Relaxed structures from a DFT study of the aqueous equilibrium [As(C6H4O2)(OH)4]⁻ ⇌ [AsO3(C6H5O2)]²⁻ + H2O + H⁺; ligand, in any protonation state: catecholate

They can include metastable forms and fragments. Learned potentials proposed many of the starting structures.

A dissolved species (1 As, 6 C, 5 H and 5 O atoms, charge -2, singlet), relaxed in B3LYP-D4 in a continuum of water:
17
pbc="F F F"
As 1.335 -1.754 -1.901
O 0.814 -0.008 -1.574
C 0.24 0.356 -0.382
C 0.936 1.213 0.479
C 0.346 1.687 1.654
C -0.957 1.294 1.977
C -1.654 0.424 1.135
C -1.07 -0.063 -0.044
O -1.791 -0.892 -0.843
H 1.948 1.514 0.196
H 0.902 2.362 2.31
H -1.433 1.659 2.891
H -2.668 0.1 1.38
O -0.161 -2.551 -1.959
O 2.105 -1.605 -3.377
O 2.289 -2.2 -0.598
H -1.181 -1.538 -1.344

A dissolved species with 12 outer waters (1 As, 6 C, 29 H and 17 O atoms, charge -2, singlet), relaxed in B3LYP-D4 in a continuum of water:
53
pbc="F F F"
As 0.401 -0.993 -0.315
O 0.081 0.81 -0.356
C -0.441 1.466 0.738
C 0.378 2.322 1.479
C -0.151 3.061 2.541
C -1.507 2.938 2.864
C -2.325 2.07 2.136
C -1.803 1.321 1.077
O -2.632 0.491 0.377
H 1.43 2.403 1.2
H 0.496 3.731 3.112
H -1.93 3.513 3.69
H -3.383 1.954 2.383
O -1.16 -1.633 -0.134
O 1.095 -1.291 -1.8
O 1.391 -1.216 1.027
H -2.128 -0.323 0.071
O 3.244 0.248 -2.229
H 2.915 0.955 -2.833
H 2.454 -0.344 -2.085
O 0.13 -0.952 3.426
H -0.743 -1.33 3.173
H 0.619 -0.964 2.563
O 1.97 -3.762 1.874
H 1.776 -3.661 2.83
H 1.76 -2.871 1.504
O -0.371 1.95 -2.838
H -0.195 1.564 -1.953
H -1.084 1.376 -3.209
O -2.12 -2.189 2.337
H -1.759 -2.023 1.425
H -2.925 -1.652 2.378
O 3.628 0.376 0.576
H 3.563 0.453 -0.4
H 2.853 -0.19 0.805
O -4.03 1.663 -1.696
H -3.576 1.252 -0.924
H -4.957 1.393 -1.614
O 2.104 2.135 -3.924
H 1.166 2.048 -3.607
H 2.1 1.779 -4.825
O -2.254 -2.141 -2.553
H -1.861 -1.99 -1.651
H -3.13 -2.52 -2.387
O 1.322 -3.12 4.582
H 0.859 -2.313 4.233
H 0.616 -3.676 4.944
O -2.508 0.399 -3.655
H -2.407 -0.513 -3.291
H -3.13 0.837 -3.029
O 5.464 -1.117 -3.034
H 4.655 -0.62 -2.748
H 6.041 -1.11 -2.256
